At the r2SCAN+rVV10 level, a Cl atom (bonded to W, and to 2 Rh of the surface; Cl-W 2.59 Å, Cl-surface Rh 2.49 to 2.52 Å) of intact adsorbed WOCl4 on clean Rh(111) (1.01 nm⁻² coverage) (remark: partly dissociated, with a bond stretched by over 18%; at best metastable, as a reacted form is lower) shows a z coordinate relative to the highest non-hydrogen atom of the slab without adsorbate of 2.1 Å.